r2SCAN predicts that TiTaRu2 (P4/mmm) has a D(E) averaged from about 0.2 eV below to about 0.2 eV above EF of 0.733 states/eV per atom, a mean Fermi velocity ⟨vF⟩ of 3.329 10⁵ m/s, a directionally averaged bare plasma frequency of 4.484 eV, a Drude plasma frequency for light polarized in the basal plane of 4.482 eV, an unscreened plasma frequency along c of 4.487 eV and a ρ × λ (directional average) of 10.78 10⁻¹⁶ Ω m².
PBE gives Ta (Im3̄m, #229) (pressurized to 4.5 GPa) a D(E) averaged from about 0.2 eV below to about 0.2 eV above EF of 1.310 states/eV per atom, a mean Fermi velocity ⟨vF⟩ of 6.073 10⁵ m/s, a directionally averaged bare plasma frequency of 8.977 eV and a ρ × λ (directional average) of 4.188 10⁻¹⁶ Ω m². As measured, Ta (Im-3m) at ambient pressure has a plasma energy of 6.2 eV.
PBE gives B19 TiPt (Pmma) a D(E) averaged from about 0.2 eV below to about 0.2 eV above EF of 1.000 states/eV per atom and a mean Fermi velocity ⟨vF⟩ of 3.326 10⁵ m/s.
PBEsol gives Hf₂ZrC₂N (P3̄m1, #164) a D(E) averaged from about 0.2 eV below to about 0.2 eV above EF of 0.165 states/eV per atom.
PBEsol+D3(BJ) predicts that Na₂Au (I4/mcm, #140) has a D(E) averaged from about 0.2 eV below to about 0.2 eV above EF of 0.285 states/eV per atom.
PBEsol predicts that SrSi (Cmcm, #63) (constrained to the CaSi lattice) has a D(E) averaged from about 0.2 eV below to about 0.2 eV above EF of 0.357 states/eV per atom, a mean Fermi velocity ⟨vF⟩ of 3.607 10⁵ m/s, a directionally averaged bare plasma frequency of 2.547 eV and a ρ × λ (directional average) of 31.98 10⁻¹⁶ Ω m².
PBEsol gives Hf₂Al (I4/mcm, #140) a D(E) averaged from about 0.2 eV below to about 0.2 eV above EF of 1.013 states/eV per atom, a directionally averaged bare plasma frequency of 3.676 eV, a Drude plasma frequency for light polarized in the basal plane of 3.168 eV, an unscreened plasma frequency along c of 4.523 eV, a ρ × λ (directional average) of 12.67 10⁻¹⁶ Ω m² and a ρ0λ within the basal plane of 16.47 10⁻¹⁶ Ω m².
r2SCAN predicts that TiHfCO (P4/mmm, #123) has a D(E) averaged from about 0.2 eV below to about 0.2 eV above EF of 0.386 states/eV per atom, a mean Fermi velocity ⟨vF⟩ of 6.362 10⁵ m/s, a polycrystalline shear modulus in the Voigt-Reuss-Hill approximation of 156.4 GPa, an E_VRH of 388.5 GPa, a C11 of 462.4 GPa and a C12 of 220.3 GPa.
r2SCAN predicts that CuAl₃ (Cmmm, #65) has a D(E) averaged from about 0.2 eV below to about 0.2 eV above EF of 0.335 states/eV per atom and a mean Fermi velocity ⟨vF⟩ of 10.64 10⁵ m/s.
r2SCAN predicts that hcp Hf (P6₃/mmc, #194) (shear strain of +2.25% between the [11̄00] and [112̄0] directions) has a D(E) averaged from about 0.2 eV below to about 0.2 eV above EF of 0.680 states/eV per atom, a directionally averaged bare plasma frequency of 4.244 eV, a ρ × λ (directional average) of 14.31 10⁻¹⁶ Ω m², a total energy per atom referenced to zero strain of 2.223 meV per atom and a shear stress τ of 1.416 GPa.
PBEsol predicts that hcp Mg (P6₃/mmc, #194) has a D(E) averaged from about 0.2 eV below to about 0.2 eV above EF of 0.412 states/eV per atom, a mean Fermi velocity ⟨vF⟩ of 9.920 10⁵ m/s, a directionally averaged bare plasma frequency of 7.688 eV, a Drude plasma frequency for light polarized in the basal plane of 7.550 eV, an unscreened plasma frequency along c of 7.957 eV and a ρ × λ (directional average) of 9.650 10⁻¹⁶ Ω m².
PBEsol predicts that AuIn₂Sn (P6̄m2, #187) (constrained to the AuAg₂Sn lattice) has a D(E) averaged from about 0.2 eV below to about 0.2 eV above EF of 0.343 states/eV per atom, a directionally averaged bare plasma frequency of 9.636 eV, a Drude plasma frequency for light polarized in the basal plane of 9.598 eV, an unscreened plasma frequency along c of 9.711 eV, a ρ × λ (directional average) of 7.682 10⁻¹⁶ Ω m² and a ρ0λ within the basal plane of 7.770 10⁻¹⁶ Ω m².
LDA gives ScAgSn (F4̄3m, #216) a D(E) averaged from about 0.2 eV below to about 0.2 eV above EF of 0.132 states/eV per atom.
rev-vdW-DF2 predicts that anti-CdI2-type Ta₂C (pressurized to 9 GPa) has a D(E) averaged from about 0.2 eV below to about 0.2 eV above EF of 0.235 states/eV per atom.
PBEsol predicts that TaNbMo₂ (Fm3̄m, #225) has a D(E) averaged from about 0.2 eV below to about 0.2 eV above EF of 0.612 states/eV per atom, a mean Fermi velocity ⟨vF⟩ of 7.670 10⁵ m/s, a polycrystalline shear modulus in the Voigt-Reuss-Hill approximation of 87.57 GPa, an E_VRH of 234.3 GPa, a C11 of 411.4 GPa and a C12 of 155.8 GPa.
r2SCAN gives B2 HfRu a D(E) averaged from about 0.2 eV below to about 0.2 eV above EF of 0.173 states/eV per atom and a mean Fermi velocity ⟨vF⟩ of 6.980 10⁵ m/s.
LAK predicts that TiAl₃ (P4/mmm, #123) has a D(E) averaged from about 0.2 eV below to about 0.2 eV above EF of 0.664 states/eV per atom.
r2SCAN gives CsCl-type ScCu a D(E) averaged from about 0.2 eV below to about 0.2 eV above EF of 0.651 states/eV per atom, a mean Fermi velocity ⟨vF⟩ of 5.263 10⁵ m/s, a directionally averaged bare plasma frequency of 5.539 eV and a ρ × λ (directional average) of 9.320 10⁻¹⁶ Ω m².
vdW-DF-C09 gives LaAuSn (P6₃mc, #186) (constrained to the LaAuGe lattice) (remark: doubtful) a D(E) averaged from about 0.2 eV below to about 0.2 eV above EF of 0.149 states/eV per atom.
LDA predicts that Li₂AuIn (F4̄3m, #216) has a D(E) averaged from about 0.2 eV below to about 0.2 eV above EF of 0.295 states/eV per atom, a mean Fermi velocity ⟨vF⟩ of 10.84 10⁵ m/s, a polycrystalline shear modulus in the Voigt-Reuss-Hill approximation of 24.01 GPa, an E_VRH of 64.76 GPa, a C11 of 82.19 GPa and a C12 of 65.79 GPa.
r2SCAN predicts that rock-salt HfN (Fm-3m) has a D(E) averaged from about 0.2 eV below to about 0.2 eV above EF of 0.295 states/eV per atom and a mean Fermi velocity ⟨vF⟩ of 11.28 10⁵ m/s.
PBE+rVV10L predicts that TiRu₃Ta₂ (P3̄m1, #164) has a D(E) averaged from about 0.2 eV below to about 0.2 eV above EF of 1.113 states/eV per atom.
revPBE predicts that MoB (P-6m2) has a D(E) averaged from about 0.2 eV below to about 0.2 eV above EF of 0.891 states/eV per atom and a mean Fermi velocity ⟨vF⟩ of 4.194 10⁵ m/s.
PBEsol predicts that L11 PtCu (pressurized to 5 GPa) (remark: doubtful) has a D(E) averaged from about 0.2 eV below to about 0.2 eV above EF of 0.414 states/eV per atom and an unscreened plasma frequency along c of 5.075 eV.